With ωB97M-V//ωB97X-D3(BJ), we obtain for the reactant complex (RC) of the oxidative addition Rh(CH₂CHCH₂)(CO)(g) + CH₃OH(g) → RhH(CH₂CHCH₂)(CH₃O)(CO)(g) (singlet state) (remark: not checked against measurements) an enthalpy at 298 K with respect to the infinitely separated reactants of -76.0 kJ mol⁻¹.